When In2Ga3Al3N8 [Cm] is calculated with r²SCAN, the lattice constant a is 21.75 Å, the lattice constant b is 3.232 Å and the lattice constant c is 5.648 Å.

When ZrHfLa4O10 [Amm2, No. 38] is calculated with HSE06, the lattice constant a is 11.16 Å, the lattice constant b is 4.201 Å and the lattice constant c is 11.97 Å.

When In on the Zn site (In_Zn) (site 1 of 2) in GaZn2Ag [R3m, No. 160] (5.56% In-doped) is calculated with r²SCAN, the lattice constant a is 2.938 Å, the lattice constant c is 25.83 Å, the mean distance from the doped site to its 12 nearest neighbours is 2.924 Å and the change in volume per atom is 1.677 %.

When Ga on the Zn site (Ga_Zn) in Zn4Cu4Hf [I4/mmm, No. 139] (1 out of 12) is calculated with r²SCAN, the lattice constant a is 8.370 Å, the lattice constant c is 3.544 Å, the mean distance from the doped site to its 12 nearest neighbours is 2.697 Å and the change in volume per atom is 0.377 %.

We ran r²SCAN on Zn2BaAsSb [P4/nmm, No. 129] and found that its lattice constant a is 4.905 Å, its lattice constant c is 10.16 Å, its density is 6.317 g/cm³, its mean distance to the nearest neighbour is 2.836 Å and its shortest distance between two atoms is 2.636 Å.

We ran r²SCAN on Ti on the Ta site (Ti_Ta) (10-fold site) in ditantalum silicide [Pnma, No. 62] (1 out of 16) and found that its lattice constant a is 6.718 Å, its lattice constant b is 3.480 Å, its lattice constant c is 8.286 Å, its mean distance from the doped site to its 10 nearest neighbours is 2.763 Å and its change in volume per atom is -0.508 %.

When a substitutional O dopant (O_B) (7-fold site) in alpha-boron [R-3m, No. 166] (1 out of 48) is calculated with r²SCAN, the lattice constant a is 4.926 Å, the lattice constant c is 12.60 Å, the mean distance from the doped site to its 7 nearest neighbours is 2.070 Å and the change in volume per atom is 1.529 %.

We ran r²SCAN on ZrCo2Ge2 [Fmmm, No. 69] and found that its lattice constant a is 5.364 Å, its lattice constant b is 5.365 Å, its lattice constant c is 9.985 Å, its density is 8.191 g/cm³, its mean distance to the nearest neighbour is 2.418 Å and its mean distance from Zr to its 16 nearest neighbours is 3.041 Å.

When Sn3Pt7 [C2/m, No. 12] is calculated with PBEsol, the lattice constant a is 15.42 Å, the lattice constant b is 3.933 Å, the lattice constant c is 5.566 Å, the density is 17.20 g/cm³, the mean distance to the nearest neighbour is 2.738 Å and the β of the conventional cell is 100.0 °.

We ran PBEsol on a slab cut parallel to the (010) plane of Ag2Ba4N (thickness ≈ 12 Å, indices referred to the ordered cell) and found that its lattice constant a is 7.667 Å, its lattice constant b is 9.312 Å, its mean distance to the nearest neighbour is 2.696 Å and its height between the outermost atoms is 11.16 Å.

When InCuMg2Se4 [Cm, No. 8] is calculated with r²SCAN, the lattice constant a is 15.31 Å, the lattice constant b is 4.177 Å and the lattice constant c is 7.218 Å.

When Y8S7 [I4/mmm, No. 139] is calculated with r²SCAN, the lattice constant a is 7.781 Å and the lattice constant c is 11.01 Å.